Computed values

Rb2AgInI4 in P2/m, No. 10 | PET-MAD-S 1.6 (machine-learned potential) | ΔE_f -1.12 eV/atom
Rb2TlNO4 in Imm2, No. 44 | mBEEF | ΔE_f -0.89 eV/atom
RhCuAg3 in Cm, No. 8 | DFT (PBEsol) | ΔE_f 0.18 eV/atom
ordered Hf0.25Ti0.75N in Pmm2, No. 25 | MACE-MPA-0 (machine-learned potential) | ΔE_f -1.73 eV/atom
FeCd2Ag in P4/mmm | DFT (PBEsol) | ΔE_f 0.16 eV/atom
La3Bi2Te in Immm, No. 71 | hybrid DFT (HSE06) | ΔE_f -1.51 eV/atom
Ta8Si3C in P-3m1, No. 164 | r2SCAN+SOC | ΔE_f -0.06 eV/atom
ScAg5 in P4/mmm | hybrid DFT (HSE06) (remark: doubtful: it includes the strain energy of another functional's geometry) | ΔE_f -0.10 eV/atom
ordered TaW0.5Mo1.5 in P4/mmm, No. 123 | DFT (PBEsol) | ΔE_f -0.16 eV/atom
CsLi2Cl2I in P21/m, No. 11 | vdW-DF-cx | ΔE_f -1.99 eV/atom
NaMgAsO4 in I-4, No. 82 | DFT (LDA) | ΔE_f -2.11 eV/atom
CuAg in Pmmn, No. 59 | r2SCAN+D3(BJ) (remark: doubtful: it includes the strain energy of another functional's geometry) | ΔE_f 0.14 eV/atom
Ta3HfC4 in Pmmm, No. 47 | PET-MAD-S 1.6 (machine-learned potential) | ΔE_f -0.84 eV/atom
LiAuTe in F-43m, No. 216 | DFT (PBEsol) | ΔE_f -0.54 eV/atom
La6TeS12 in R-3, No. 148 | DFT (PBEsol) | ΔE_f -1.70 eV/atom
CdTaN2 in P4/mmm, No. 123 | RPA@r2SCAN | ΔE_f -0.08 eV/atom
Zr2RuAl3 in R-3m, No. 166 | DFT (LDA) | ΔE_f -0.60 eV/atom
ordered HfSe0.5S0.5 in Imma, No. 74 | PET-OMat-S (machine-learned potential) | ΔE_f -1.14 eV/atom
La6Te4SO in C2/m, No. 12 | hybrid DFT (HSE06) | ΔE_f -1.98 eV/atom
SnPb2CGe2 in I-4m2, No. 119 | DFT (PBEsol) | ΔE_f 0.71 eV/atom
Ca2Zn4Al3Ga in C222, No. 21 | DFT (LDA) | ΔE_f -0.35 eV/atom
Ga3AlPBi2As in Pmm2 | DFT (r2SCAN) | ΔE_f -0.19 eV/atom
Pb2Zn3STe4 in R3m, No. 160 | DFT (r2SCAN) | ΔE_f -0.44 eV/atom
SrCaMg4Ga2Sn2 in Amm2, No. 38 | r2SCAN+D3(BJ) (remark: doubtful: it includes the strain energy of another functional's geometry) | ΔE_f -0.46 eV/atom